r²SCAN run on Al2Cu2Se3Te (space group #5) finished: energy of formation = -0.66 eV per atom
HSE06 run on AlIn4P4As (space group #119) (remark: doubtful: it includes the strain energy of another functional's geometry) finished: energy of formation = -0.41 eV per atom
LDA run on Sn2NbSe2S4 (space group #12) (remark: doubtful: it includes the strain energy of another functional's geometry) finished: energy of formation = -0.58 eV per atom
BEEF-vdW run on SnPd2 (space group #189) (remark: doubtful: it includes the strain energy of another functional's geometry) finished: energy of formation = -0.50 eV per atom